Computed values

scalar-relativistic MP2 predicts that an isolated Pd⁰–Cd⁰ atom pair (lowest electronic state found, classical scattering, repulsive part of the potential, vs. center-of-mass energy) (remark: not checked against measurements) has a momentum-transport cross section for collisions at 100 eV of 5.27 Å² and a momentum-transport cross section for collisions at 300 eV of 3.38 Å².
DD-r²SCAN gives the complex formed by oxygen at the carbon position and a vacant carbon site in 4H-SiC (P6<sub>3</sub>mc, #186) (ground-state configuration in each charge state) (remark: not checked against measurements) a minimum eigenvalue of the elastic dipole tensor P(q = +1), electron chemical potential at the VBM (positive for a defect that expands the host) of -23.6 eV, a P<sub>2</sub> (principal elastic dipole components ordered P<sub>1</sub> ≤ P<sub>2</sub> ≤ P<sub>3</sub>, positive = expansive), q = +1, E<sub>F</sub> = E<sub>VBM</sub> of -1.9 eV and a largest principal value of the elastic dipole tensor in charge state +1 with the Fermi level at the VBM (positive for lattice expansion) of 15.0 eV.
r²SCAN+rVV10 on rev-vdW-DF2 geometries predicts that an ordered monolayer of the carboxylic acid C13H23F3O2 (R-COOH → RCOO* + H*, R = 12,12,12-trifluorododecyl, H* on a surface anion) on bare Cu2O(111) (remark: not checked against measurements; a non-stoichiometric surface may be more stable; a small difference, which magnifies errors; at one density or more, protons moved, so the layer isn't quite the equation's product; at one density or more, includes a rearrangement of the surface) has an energy change per molecule added on taking the packing density from 2.15 to 3.23 per nm² (negative if energy is released) of -3.0 eV.
RPBE//rev-vdW-DF2 predicts that N(CH<sub>3</sub>)<sub>2</sub>* + SiH<sub>2</sub>* formation from SiH<sub>2</sub>N(CH<sub>3</sub>)<sub>2</sub>* on the (210) plane of HfSi with a terminating Si layer (unit cell edges b < c < a) (remark: not checked against measurements) has an energy change of the surface reaction, each species adsorbed on its own of 0.21 eV.
r²SCAN+rVV10 predicts that H2O adsorbed on a full inhibitor layer of CF3COOH (bound by CF3COOH + NH2* → C2O2F3* + NH3; 3.4 per nm²) on a-Si<sub>3</sub>N<sub>4</sub> with an areal density of 4.3 per nm² for NH<sub>2</sub> and 4.3 per nm² for NH (lateral cell area: 1.16 nm²) (remark: one patch of a glass that a learned potential made; the slab has a lower form) has a shortest distance from the molecule's O to the surface's H of 1.89 angstrom, a shortest distance from the molecule's H to the surface's N of 2.21 angstrom and a net Bader charge on the adsorbed molecule of 0.00 e.
r2SCAN meta-GGA predicts that the Σ13 (320)[001] symmetric tilt grain boundary in rutile TiO2 (remark: not checked against measurements; may depend on the cell's size) has a work of separation of 0.60 J/m2.
B3LYP-D4/C-PCM predicts that the first transition state in the aqueous cleavage of the Ga-O bond of Ga(OH)2(H2O)-OZn(OH)(H2O)2 (a cluster model of an oxide of In, Ga, Zn or Sn, such as IGZO or ITO) by H2O2 (keeping its O-O bond) (3 further explicit waters, etchant at 1 mol/L, a path on which the metal first binds the new group; at this point: Ga-O forms and H transfer) has a r(Ga–O_leaving) of 1.923 angstrom, a magnitude of the unstable-mode frequency of 408 cm-1, a length of the forming Ga–O bond of 2.250 angstrom and an angle between the forming bond and the leaving-group bond of 85 °.
ωB97M-V//ωB97X-D3(BJ) predicts that gaseous TeHI (name: hydridoiodotellurium) has a Te 5p component of the MO hosting the attached electron after geometry relaxation of the anion of 57 %, an I 5p component of the MO hosting the attached electron after geometry relaxation of the anion of 39 % and a r.m.s. radius of the attached electron's orbital in the geometry-optimised anion of 2.4 angstrom.
detailed balance with unit sticking on r²SCAN+rVV10//rev-vdW-DF2 predicts that the Si-terminated C49-TiSi<sub>2</sub>(021) slab (cell edges a < c < b) with adsorbed SiF<sub>3</sub>CH<sub>3</sub> (remark: the same calculation in rev-vdW-DF2 missed its lab check on binding energies) has a log₁₀ of the desorption rate coefficient in s⁻¹ at 200 °C of 12.8, a log₁₀ of the desorption rate coefficient in s⁻¹ at 300 °C of 13.1 and a log₁₀ of the desorption rate coefficient in s⁻¹ at 400 °C of 13.4.
DFT (PBEsol) predicts that wurtzite AlN co-doped with Zn (4.17% of cation sites) and Hf (4.17% of cation sites) (relaxed lattice parameters and positions (zero stress), one Al<sub>44</sub>Zn<sub>2</sub>Hf<sub>2</sub>N<sub>48</sub> SQS, no configurational averaging) has a static relative permittivity ε<sub>r</sub> normal to c at constant strain of 8.64 and an ε<sub>33</sub>^S (static) of 10.53.
RPBE on r²SCAN geometries predicts that Ag-site V at the energy barrier top for 1/6[11-2] shear on (111) in Ag (Fm-3m, #225) (remark: not checked against measurements) has a ΔE<sub>seg</sub> (site adjacent to the fault plane, nearest position, negative = segregation favored) of 0.034 eV and a ΔE<sub>seg</sub> (most favorable site near the fault, negative = segregation favored) of 0.000 eV.
binary-encounter-Bethe (BEB) theory on Hartree-Fock orbitals with an ωB97M-V threshold predicts that gaseous Mo(CO) (name: carbonylmolybdenum) (remark: not checked against measurements; Hartree-Fock's electronic state may differ from DFT's) has a peak total electron-impact ionisation cross-section of 8.84 Å² and an E(σ<sub>max</sub>) for electron-impact ionization of 72 eV.
rev-vdW-DF2 gives NH<sub>3</sub>* → NH<sub>2</sub>* + H* on Mo(321) already carrying 9.0 × 10¹⁴ C adatoms/cm² (simulation cell of 1.11 nm² in the surface plane) (remark: not checked against measurements; the surface itself rearranges; the layer rearranges into a higher form than its reference, and a lower one may exist; the search may have missed a lower arrangement of the layer; may include a further rebuilding of the surface) an energy change of the surface reaction, each species adsorbed on its own of -0.62 eV.
r2SCAN meta-GGA gives the complex formed by carbon at the oxygen position and silicon at the hafnium position in monoclinic HfO<sub>2</sub> (P2<sub>1</sub>/c, #14) (charge +2, at a 3-fold site of O, C1 symmetry, atom: the defect's C, with 2 O, 1 Si and 1 Hf as neighbours) a highest single-atom vibrational wavenumber with all other atoms frozen of 904 cm-1, an Einstein wavenumber along the intermediate principal axis (all other atoms fixed) of 714 cm-1 and a ν̃_E (softest axis, all other atoms fixed) of 601 cm-1.
r²SCAN+rVV10 predicts that Pt grown pseudomorphically on the clean TiC(100) surface (1 atomic layer) has an electron work function of 4.30 eV, a closest film–substrate contact to C, first film layer of 1.96 angstrom, a Bader charge per atom in the first layer of -0.33 e, an abs(m<sub>s</sub>) per atom in the topmost layer, Hirshfeld partitioning of 0.00 μB and a d-band center (ε<sub>d</sub>) of the topmost layer relative to E<sub>F</sub> of -2.60 eV.
r²SCAN-D4//ωB97X-D3(BJ) gives gaseous AlMe(vinyl) (name: methyl(vinyl)aluminium) (remark: not checked against measurements) a VIE of 7.13 eV, an adiabatic ionisation potential (AIP) of 6.32 eV, a vertical electron affinity of 0.46 eV, an AEA of 0.84 eV and an anion vertical electron detachment energy (VEDE) of 1.10 eV.
r2SCAN meta-GGA predicts that an O atom (bonded to 1 In, 1 Ga and 1 Zn; 2.91 Å from the defect) at an O vacancy (charge +2; the missing O was bonded to 1 In, 1 Ga and 2 Zn; nearest metals Zn at 2.1 Å, Zn at 2.3 Å, In at 2.5 Å, Zn at 3.0 Å and Ga at 3.1 Å) in a-InGaZnO<sub>4</sub> cooled at a rate of 3 × 10¹² K/s (remark: such values missed their lab check; a learned potential made the glass; includes a lasting rearrangement of the glass) has a ¹⁷O NMR quadrupolar coupling parameter C_Q of 5.61 MHz and an asymmetry η<sub>Q</sub> of the quadrupole coupling tensor of 0.42.
r²SCAN with semicore states predicts that an O atom (bonded to 4 In at 2.10 to 2.36 Å) in a-In–Ga–Zn–O with cation ratio In:Ga:Zn = 10:1:1 (pristine, quenched model 3) (remark: such values missed their lab check; a learned potential made the glass) has a ¹⁷O NMR quadrupolar coupling parameter C_Q of -2.23 MHz.
r²SCAN+SOC + Boltzmann transport with a constant relaxation time predicts that HfRhSi (Pnma, #62) (r2SCAN-optimized geometry with lattice parameters b < a < c) (remark: the same calculation in r2SCAN missed its lab check on Hall coefficients for a constant mean free path; a component's sign depends on the scattering that is assumed) has an ordinary low-field Hall coefficient R<sub>H</sub> for B ∥ a at 295 K (negative for electrons) of -0.091 ×10⁻¹⁰ m³/C, an ordinary R<sub>H</sub> (B ∥ b, B → 0, 295 K) of 2.09 ×10⁻¹⁰ m³/C, a low-field ordinary Hall coefficient R<sub>H</sub> at 295 K for B ∥ c of 0.900 ×10⁻¹⁰ m³/C and an ordinary Hall coefficient R<sub>0</sub> in the weak-field limit at 295 K, averaged over directions (negative for electron-like carriers) of 0.965 ×10⁻¹⁰ m³/C.
ωB97M-V//ωB97X-D3(BJ) predicts that the gas-phase dissociative ionization e⁻ + SiH3(StBu) → SiH3⁺ + StBu + 2 e⁻ (remark: not checked against measurements) has a thermochemical reaction threshold ΔE(0 K) of 11.62 eV.
RPBE//rev-vdW-DF2 predicts that the reaction IrO(CH2CHCH2)* → Ir(CH2CHCH2)* + O* on Ir(211) (remark: the barrier may be too low, as DFT didn't follow the whole path) has an E<sub>a</sub> from the adsorbed reactant of 0.27 eV.
CCSD(T)//ωB97X-D3(BJ) gives the gas-phase ligand exchange NbCl5 + SiH2Cl2 → NbHCl4 + SiHCl3 (remark: not checked against measurements; its basis overbinds saddles with such heavy atoms, so the barrier is probably too low) a H(TS) − H(separated reactants) at 298 K on the singlet (S = 0) surface of 64.5 kJ/mol.
r²SCAN+rVV10 gives a free-standing (010) film of 3 cation layers cut from monoclinic (P21/c) Hf0.5Zr0.5O2 (Hf and Zr in alternate planes, bare) (remark: not checked against measurements; it may have no barrier to the lower form; only metastable) an interlayer spacing between cation layers 1 and 2 (numbered from the surface with the higher vacuum level) of 2.591 angstrom and an interlayer spacing between cation layers 2 and 3 (numbered from the surface with the higher vacuum level) of 2.640 angstrom.
RPBE gives hexagonal close-packed Mg (remark: not checked against measurements) an a-axis Drude plasma energy squared of 55.1 eV² and a squared Drude plasma frequency (ħω_p)² along c of 64.6 eV².
DFT (PBEsol) predicts that an O vacancy in a stack of orthorhombic Hf0.5Zr0.5O2 between TiN(111) electrodes with 5.6 more O per nm² (1.5 Å from the electrode's outer plane at interface 1, at a site bonded to 2 Hf + 3 Ti, 6.3×10¹³ per cm²) (remark: one site in one model; the defect moves or rebonds away from this site) has a Bader electrons gained by the electrode from the defect of 1.37.
DFT (PBEsol) predicts that polar orthorhombic (Pca21) Hf<sub>0.5</sub>Zr<sub>0.5</sub>O<sub>2</sub> ((001) epitaxial film, 0% biaxial strain, alloy modeled by one Hf<sub>16</sub>Zr<sub>16</sub>O<sub>64</sub> SQS) (remark: not checked against measurements) has a cell parameter a of 5.242 angstrom, a unit-cell edge b of 5.034 angstrom and a c of 5.056 angstrom.
HSE06 hybrid DFT predicts that arsenic at the aluminum position in α-Al<sub>2</sub>O<sub>3</sub> (charge -1, spin 1/2, about C3 symmetry, nucleus: Al with 6 O at 1.85 to 1.99 Å, 4.63 Å from the atom with the most spin, mean of 3 alike) (remark: the isotropic part lacks core polarization) has a smallest-magnitude principal value of the ²⁷Al hyperfine tensor of 2.51 MHz, an intermediate-magnitude principal value of the ²⁷Al hyperfine tensor of 2.64 MHz and a largest-magnitude principal value of the ²⁷Al hyperfine tensor of 3.79 MHz.
HSE06 hybrid DFT gives V_O defect in the interface region of a-SiO<sub>2</sub> on a-InGaZnO<sub>4</sub>, interface model 2 (z = 2.9 Å into a-SiO<sub>2</sub> (z = 0 at interface 1), bonding neighbors: 2 Si) (remark: one site in one model; includes a wider rearrangement of the stack; the carrier is trapped on other atoms nearby; not converged with the cell's size; this method missed its lab check) a trap energy E<sub>T</sub> − E<sub>V</sub> for the +2/0 transition, with respect to the a-InGaZnO<sub>4</sub> valence band of 2.11 eV, an E<sub>c</sub> − E(+2/0), amorphous InGaZnO<sub>4</sub> of 0.51 eV, a trap energy E<sub>T</sub> − E<sub>V</sub> for the +2/0 transition, with respect to the a-SiO<sub>2</sub> valence band of 3.42 eV and an E<sub>c</sub> − E(+2/0), amorphous SiO<sub>2</sub> of 4.05 eV.
transition-state theory on optB88-vdW//r²SCAN+rVV10 (no better than guessing on published processes) gives the initial uptake of tetrakis(dimethylamido)hafnium after the inhibitor trimethoxy(propyl)silane (100 Pa; a full layer wherever it stays) on clean C54 TiSi<sub>2</sub>(001) versus amorphous HfO<sub>2</sub> with 6.7 OH groups per nm² (precursor supplied at 10 Pa) (remark: r2SCAN+rVV10 missed its lab check on sticking probabilities; first steps on ideal surfaces, not a film's selectivity; one patch of a glass that a learned potential made; the limits are for a further step that takes 1 s or no time; the slab has a lower form; this approach missed its lab check on selectivity; uptake on TiSi2(001) is rough) a lower end of the estimated range of log10 of the TiSi<sub>2</sub>(001) versus HfO<sub>2</sub> uptake-rate ratio at 150 °C of 1.4 and an upper estimate of the log10 relative uptake rate, TiSi<sub>2</sub> (001) versus HfO<sub>2</sub>, at 150 °C of 11.7.
rev-vdW-DF2 predicts that CH<sub>3</sub>CH(CH<sub>2</sub>)NC(CH<sub>3</sub>)NCH(CH<sub>3</sub>)CH<sub>3</sub>* → CH<sub>3</sub>CH(CH<sub>3</sub>)NC(CH<sub>3</sub>)N* + CH<sub>3</sub>CHCH<sub>2</sub>* on Al/Ni-terminated NiAl(110) has a length of the breaking C-N bond in the transition state of 2.11 angstrom, a magnitude of the imaginary frequency at the transition state in the rigid-slab approximation of 329 cm-1, a net adsorbate charge at the transition state from Bader analysis of -1.54 e and a ΔZPE‡ (forward) of -0.06 eV.
harmonic transition-state theory on rev-vdW-DF2 gives the reaction CH3C(CH3)CHC(CH3)CH3* → Hdmpd* + H* on Ru(0001) (Hdmpd: 2,4-dimethyl-1,3-pentadiene) (remark: this method missed its lab check on barriers) a log₁₀ of the forward rate constant k<sub>f</sub> (s⁻¹) at 200 °C of 9.8, a log₁₀ of the forward rate constant k<sub>f</sub> (s⁻¹) at 300 °C of 10.3, a log₁₀ of the forward rate constant k<sub>f</sub> (s⁻¹) at 400 °C of 10.7 and a log10 of the backward rate constant in site⁻¹ s⁻¹ at 300 °C and unit coverages of 4.8.
DFT (PBEsol) predicts that the band of the antisymmetric Hf-Cl stretch of Cl bonded to Hf (2 modes per cell) at the reacting site after the step Si-H* + HfCl4 → Si-HfCl3* + HCl on H-terminated Si(110) (one H per surface Si atom) (lateral cell size 1.3 nm²) (remark: not checked against measurements; the product may have lower forms) has a surface-normal component of the infrared intensity per cell of 1.7 km/mol.